[LDA] CaIr2Sn2 [P4/nmm, No. 129], neutral antisite Sn on the Ir sublattice (Sn_{Ir}) (5-fold site), 30-atom host supercell: density of states within about 0.4 eV of the Fermi level = 0.414 states/eV per atom
[r2SCAN] Ge9Si2C [P3m1, No. 156], Sn-on-Si substitution (Sn_{Si}) (site 2 of 2), 1-in-6 replacement: density of states within about 0.4 eV of the Fermi level = 0.087 states/eV per atom
[rVV10] BeZnI4 [C2, No. 5], Te-on-I substitution (Te_{I}), 1-in-24 replacement (remark: doubtful: it relaxed to a cell whose proportions differ from the given one's by over 8%): net spin moment of the cell = 1 μB, largest spin moment on one atom = 0.338 μB
[EAM (force field)] Mg2PtAl(11-20) slab [P63/mmc, No. 194], 10.9 Å thin film: surface energy = 0.91 J/m2